{"formula": "3R-tungsten diselenide", "sg": "R3m, #160", "xc": "RPA@r²SCAN", "energy relative to the trigonal prismatic (2H) structure [meV/atom]": 7.57}